First-principles data

We ran LDA on r2SCAN+rVV10 geometries on a free-standing (001) film of 6 cation layers cut from polar orthorhombic (Pca21) Hf0.5Zr0.5O2 (polar axis c, Hf and Zr in alternate planes, 1×2 cell, with 2 × (OH⁻ added on the positive face and H⁺ added on the negative face), doped with 1 Zn for Hf and 1 O vacancy per 53 Å² cell, dopants in the outermost cation layer at the polarization's negative face) (remark: not checked against measurements; includes a lasting rearrangement of the host) and found that its solution energy (taking up wurtzite ZnO and giving off monoclinic HfO2) is -0.298 eV per Zn. When a freestanding Ga₂O₃ membrane with (100) faces and 6 cation layers, taken from the β polymorph (C2/m) (indexed on a 12.2 × 3.0 × 5.8 Å cell, 2×1 cell, bare, doped with 2 Zn for Ga and 1 O vacancy per 35 Å² cell, dopants in the second cation layer) is calculated with LDA on r2SCAN+rVV10 geometries (remark: not checked against measurements), the solution energy (taking up wurtzite ZnO and giving off β-Ga2O3) is 0.809 eV per Zn and the change on doping in the vacuum-level step (face near the dopants minus far face) is -0.09 eV.